At the HSE06 on r²SCAN+rVV10 geometries level, an isolated slab with 6 metal-atom layers built from bulk P42/nmc ZrO2 in the (110) orientation (indexed to lattice parameters 3.6, 3.6 and 5.2 Å, peroxo groups on both faces, from 2 added O per 26 Å² cell on each) (remark: not checked against measurements; the bare film is only metastable; it may have no barrier to the lower form; only metastable) shows an adsorption energy per O atom as peroxide, relative to the bare film and O2 (negative if favorable) of 0.164 eV and a ΔIP vs. bare film (bulk VBM reference, mean of both surfaces) of 0.35 eV.